DFT results

1. Mg-substituted GaN (P63mc, Ga-site dopant fraction 2.78%, dopant concentration 1.2×10²¹ cm⁻³), periodic dopants in charge state q = 0, undoped lattice parameters from r2SCAN, w/o SOC: HSE06 on r2SCAN geometries (remark: not checked against measurements) number of free holes contributed by each dopant atom 1, calculated bandgap of the undoped material 3.199 eV